r2SCAN run on Cu1 O5 Y3 (P-1, no. 2) finished: enthalpy of formation = -3.2 eV per atom
r2SCAN run on La3 Ru7 (P-1, no. 2) finished: V/N = 20 Å^3/atom
r2SCAN+rVV10 run on RhAs (rhodium monoarsenide) (Pnma, no. 62) finished: ρ_calc = 9.56 g/cc, cohesive energy = 4.98 eV per atom, N(EF) = 0.417 per eV per atom; vs measured: density 9.72 g/cm³ (cherepanovite)
r2SCAN+U run on Cu3 O3 V1 (P-3, no. 147) finished: ρ_calc = 6.07 g/cc, E_compound − E_competing phases = 90 meV atom⁻¹, N(EF) = 0.09 per eV per atom
r2SCAN run on Np3 Si1 (I4/mmm, no. 139) finished: ρ_calc = 14.48 g/cc, E_compound − E_competing phases = 68 meV atom⁻¹, cohesive energy = 4.69 eV per atom, N(EF) = 1.41 per eV per atom
r2SCAN+rVV10 run on As4 Mg1 Ni5 (I4/mmm, no. 139) finished: ρ_calc = 7.12 g/cc, E_compound − E_competing phases = 211 meV atom⁻¹, cohesive energy = 4.04 eV per atom, N(EF) = 0.56 per eV per atom
r2SCAN run on Ag4 Ba1 Hf1 (Pmma, no. 51) (remark: the magnetic order is undecided) finished: net spin moment = 0.0 μB per atom
revTPSS run on Fe3 Nb1 Ni1 Sc1 (R3m, no. 160) finished: enthalpy of formation = -0.2 eV per atom
r2SCAN+rVV10 run on ScTiSbO6 (Pna21) finished: V/N = 11 Å^3/atom
r2SCAN run on C2 Cr3 Li1 O12 Sc2 (P-1, no. 2) (remark: the magnetic order is undecided) finished: net spin moment = 0.0 μB per atom
r2SCAN run on Bi2O3 (bismuth sesquioxide) (R-3m, no. 166) finished: net spin moment = 0.0 μB per atom
r2SCAN run on O4 Sn2 Ti1 (P42/mbc, no. 135) finished: ρ_calc = 5.38 g/cc, E_compound − E_competing phases = 23 meV atom⁻¹, cohesive energy = 5.43 eV per atom